Simulation summary

monoclinic PtF2 in P21/c by UppASD on a fit to orders in HSE06 => AFM transition temperature T_N (as used in spin dynamics) 451 K, maximum spin-wave frequency at room temperature 22.4 THz, line width Δν of the topmost magnon mode at room temperature 1.9 THz